Simulation summary

When orthorhombic TiVSbO6 in Pca2_1, orthorhombic is calculated with r²SCAN+U, the calculated lowest direct bandgap is 1.42 eV.

We ran HSE06 on NiMnF8 in I-4 and found that its calculated lowest direct bandgap is 2.76 eV.